Simulation summary

compound & space group & system & theory & atomic volume [Å^3/atom] \\
\hline
Li3AgI4 & Pmm2 & - & DFT-r2SCAN & 34 \\
MgZrF6 & P4/mmm & biaxially strained by +1.6% in the (001) plane & DFT-r2SCAN & 17 \\